crystal; functional; result
Y5Si3 (10-10) [P6_3/mcm] grown on AgAlO2 (10-10) [P6_3/mmc]; r²SCAN+rVV10; "minimum atom–atom distance between film and substrate 2.09 Å; interfacial dipole -1.31 eV"
Pt (100) [Fm-3m] grown on Ta3N5 (001) [Cmcm], fit 3; r²SCAN+rVV10; "minimum atom–atom distance between film and substrate 2.01 Å; interfacial dipole 1.80 eV"
YSi2 (001) [I4_1/amd] grown on Cs2PtCl6 (110) [Fm-3m]; r²SCAN+rVV10; "minimum atom–atom distance between film and substrate 2.72 Å; interfacial dipole -0.679 eV"
Pm-3m K3OI(100) on Fd-3m Si(100), fit 4; r²SCAN+rVV10; "minimum atom–atom distance between film and substrate 1.59 Å; interfacial dipole -2.84 eV"
Fm-3m Al(111) on I41/amd CaCrO4(100); r²SCAN+rVV10; "minimum atom–atom distance between film and substrate 1.79 Å; interfacial dipole -1.21 eV"
TiAl3 (001) [I4/mmm] grown on CuGaS2 (110) [I-42d]; r²SCAN+rVV10; "minimum atom–atom distance between film and substrate 2.34 Å; interfacial dipole -0.395 eV"
NiSb2 (010) [Pnnm] grown on Ag2ZnSiS4 (010) [Pc]; r²SCAN+rVV10; "minimum atom–atom distance between film and substrate 2.57 Å; interfacial dipole -0.547 eV"
Au (111) [Fm-3m] grown on ZnAs (100) [Pbca]; r²SCAN+rVV10; "minimum atom–atom distance between film and substrate 2.44 Å; interfacial dipole 0.201 eV"
K2S3 (010) [Cmc2_1] grown on Cu2ZnSnS4 (100) [I-4], fit 2; r²SCAN+rVV10; minimum atom–atom distance between film and substrate 2.20 Å
GaP (110) [F-43m] grown on GaAs (100) [F-43m], fit 2; r²SCAN+rVV10; minimum atom–atom distance between film and substrate 2.30 Å
Pd7Se4 (010) [P2_12_12] grown on TiS2 (0001) [P-3m1]; r²SCAN+rVV10; "minimum atom–atom distance between film and substrate 2.29 Å; interfacial dipole -1.29 eV"
Ag (111) [Fm-3m] grown on SrWO4 (101) [I4_1/a], fit 3; r²SCAN+rVV10; "minimum atom–atom distance between film and substrate 2.45 Å; interfacial dipole 1.26 eV"